First-principles data

With r2SCAN, we obtain for GdAl2 (space group Fd-3m) a net magnetization of 1.44 T and a spin polarization at E_F of -9 %. Experiment gives GdAl2 (Fd-3m) a saturation moment per atom of 2.37 μB (MgCu2 type, single crystal, 4.2 K, induction magnetometry).
With r2SCAN, we obtain for orthorhombic AgCu₂PS₄ (space group Pmn2₁) a modulus of elasticity in shear of 27.9 GPa, a tensile modulus of 74.8 GPa, a negative ratio of transverse to axial strain of 0.34, a density of 4.43 g/cm³, a bulk modulus (K) of 77.1 GPa and an elastic anisotropy (universal index) of 0.28.
With r2SCAN, we obtain for trigonal NaCaNi (space group P-3m1) a magnetic moment per atom of 0.06 Bohr magnetons per atom.
With r2SCAN, we obtain for trigonal HfTiCAs (space group P-3m1) a Ti–C nearest-neighbor distance of 2.23 Å, a Hf–C nearest-neighbor distance of 2.30 Å and a Ti–As nearest-neighbor distance of 2.59 Å.
Calculations on IrSCl (space group P3m1) with r2SCAN+rVV10 yield an iridium 5d occupation number per atom of 7.6, a band center ε_5d − E_VBM of occupied Ir states of -2.76 eV, a sulfur 3p occupation number per atom of 4.2, a band center ε_3p − E_VBM of occupied S states of -4.40 eV, a chlorine 3p occupation number per atom of 5.4 and a band center ε_3p − E_VBM of occupied Cl states of -4.56 eV.
Calculations on orthorhombic Au₈ZnIn₂ (space group Immm) with r2SCAN yield a ratio of absorption cross-section to particle volume for a small sphere suspended in water at wavelengths of 400 to 700 nm of 22 μm²/μm³ and a ratio of absorption cross-section to particle volume for a small sphere suspended in water at wavelengths of 700 to 1350 nm of 2.0 μm²/μm³.
Calculations on tetragonal La₂MnNi₃P₄ (space group P-4m2) with r2SCAN yield a max. atomic-sphere spin moment m_s of 3.48 Bohr magnetons.
Calculations on orthorhombic AgN₃O₄ (space group Pbca) with r2SCAN shifted to the HSE06 gap yield a refractive index n (λ → ∞) of 1.86, an ε_inf of 3.45, an optical constant n at 589 nm of 1.92, a double refraction at long wavelengths of 0.425, a birefringence Δn at 589 nm of 0.486 and a V_d of 18.